Cs3K2AgSb2 [No. 166]
functional: r2SCAN+rVV10
theoretical widest gap near the Fermi level: 1.618 eV
theoretical gap between filled and empty levels: 1.618 eV

NdAl3B4O12 [No. 155]
functional: HSE06 hybrid DFT
remark: doubtful
theoretical widest gap near the Fermi level: 5.665 eV
theoretical gap between filled and empty levels: 5.665 eV

hexagonal gallium(II) sulfide, Cd substituting for Ga, 1 out of 16
functional: DFT-LDA
theoretical widest gap near the Fermi level: 0.967 eV
theoretical gap between filled and empty levels: 0.000 eV
experiment: undoped GaS (P63/mmc): band gap = 2.5 eV

SrTi2O5 [C2]
functional: B3LYP
theoretical widest gap near the Fermi level: 3.977 eV
theoretical gap between filled and empty levels: 3.977 eV